Computed values

| Compound | Case | Method | Shortest bond from adsorbate C to surface Ag [angstrom] | Largest C-F bond length change upon adsorption [angstrom] |
|---|---|---|---|---|
| CF₂ adsorbed on the clean Ag(111) surface | molecular adsorbate, areal density 0.87 nm⁻² | r²SCAN+rVV10 | 2.25 | 0.031 |